First-principles data

Sb4Se3Te3 (Pm) was studied in MACE-MPA-0+D3(BJ) (machine-learned potential), where its cell volume per atom equals 28.8 Å3/atom.

Within r2SCAN meta-GGA, zinc-blende AlP is found to have a cell volume per atom of 20.5 Å3/atom.